compound; symmetry; case; functional; result; expt.
PbGeS₃; Cmce, no. 64; -; r²SCAN; magnetization M 0.00 μB/atom; -
Cs₂PdO₂; Cmcm, no. 63; -; GGA-PBE; "ρ_calc 5.24 g/cc; energy above the convex hull of competing phases 41 meV atom⁻¹; cohesive energy 3.19 eV/atom"; -
CsBa₂Ta₃O₁₀; Amm2, no. 38; -; r²SCAN; calculated Eg 2.27 eV; -
Eu₂AlGe₂; P4/mbm, no. 127; -; r²SCAN; "maximum on-site magnetic moment 6.74 μ_B; magnetic polarization J 0.00 T; modulus of the electron spin polarization P(EF) 0.0 %; energy of the lowest non-ferromagnetic order relative to the ferromagnetic state -17 meV per magnetic atom"; -
Li₂Ca₂La₂Te₅; Imm2, no. 44; -; GGA-PBE; magnetization M 0.00 μB/atom; -
MnReBr₂Cl₄; C2, no. 5; -; r2SCAN+U; "maximum on-site magnetic moment 4.48 μ_B; magnetic polarization J 0.00 T; energy of the lowest non-ferromagnetic order relative to the ferromagnetic state -11 meV per magnetic atom"; -
SbAsTe3; P31; -; r2SCAN+rVV10; "ρ_calc 5.93 g/cc; energy above the convex hull of competing phases 66 meV atom⁻¹; cohesive energy 2.68 eV/atom"; -
GeO2; I41/amd; no spin; r2SCAN+U; calculated minimum direct band gap 3.90 eV; GeO2 (rutile, P42/mnm): band gap = 4.6 eV